Calculated properties

TaMo₃S₄Se₄ (P1) / r2SCAN+D3(BJ) / lattice constant a: 3.279 Å / lattice constant b: 5.674 Å / lattice constant c: 13.06 Å
Mg₃Y₃Rh₂Zn (P-62m) / PBEsol / volume: 20.6 Å³ per atom
hexagonal yttrium disilicide, As_Si center, 6.25% As-doped / BEEF-vdW / density of states within about 0.4 eV of the Fermi level: 0.504 states/eV per atom
AgIBr₂ (C2/m), (100) surface plane, slab thickness = 3.7 Å / HSE06 / computed smallest direct gap: 1.980 eV
Sn₅Se₅S (C2/m), (010) surface plane, slab thickness = 8.7 Å / PBEsol / surface energy: 0.27 J/m²
FePdSb₄ (P2₁/c), (001) surface plane, slab thickness = 6.4 Å / PBEsol / work function: 4.43 eV
In₄SbTe₃ (I4/mmm) / PBEsol / density of states within about 0.4 eV of the Fermi level: 0.346 states/eV per atom
HfTiSi₂O₈ (Immm), (010) surface plane, slab thickness = 9.4 Å / r2SCAN+rVV10 / ionization potential: 7.80 eV
ordered BaSe₀.₅Te₀.₅ (R-3m) / LDA / computed smallest direct gap: 1.840 eV
Bi₂Pd (Fm-3m), (110) surface plane, slab thickness = 11.9 Å / r²SCAN / mean distance to the nearest neighbour: 2.866 Å / distance between the film's outermost nuclei: 9.604 Å / shortest distance between two atoms: 2.769 Å
Zr₂TiN₂ (C2/m) / optB88-vdW (remark: doubtful: it includes the strain energy of another functional's geometry) / energy of formation: -1.68 eV per atom
HgTeSe₂ (C2/m), two-dimensional structure, N = 5 layers / LDA / computed band gap: 0.46 eV